Simulation summary

1. cesium tetrachloromanganate(II) (space group #12), Bi-for-Mn substitution (Bi_{Mn}), 1 out of 4: PBEsol+DMFT long-time d-shell moment in the paramagnet (maximum over sites) 4.876 μ_B, max. instantaneous d moment 4.888 μ_B
2. ZnMg2N2 (space group #12): r²SCAN+D3(BJ)-ATM (remark: doubtful) directional harmonic mean hole mass ⟨1/m_h*⟩⁻¹ 1.578 m0
3. AlNaP2Se6 (space group #5): HSE12 computed minimum vertical band gap 3.394 eV
4. Ga2CuAuLa (space group #67): AM05 DOS near E_F (about ±0.4 eV) 0.546 states/eV per atom
5. SnZn2Si2O8 (space group #12): HISS computed maximum bandgap in the neighbourhood of the Fermi energy 4.584 eV, computed gap between the highest occupied and lowest unoccupied levels 4.584 eV
6. Ti4CoZn3 (space group P4/mmm), (110) surface, 6.4 Å film: r²SCAN (remark: doubtful) work function Φ 4.16 eV
7. Sn3Ge2Se10 (space group P-3m1), neutral Ge-on-Se antisite (site 1 of 5), 45-atom cell, from the pure elements: HSE (remark: doubtful: it includes the strain energy of another functional's geometry) energy of formation 2.40 eV
8. Li3BrI2 (space group #44): r²SCAN+rVV10 (remark: doubtful) directional harmonic mean hole mass ⟨1/m_h*⟩⁻¹ 1.182 m0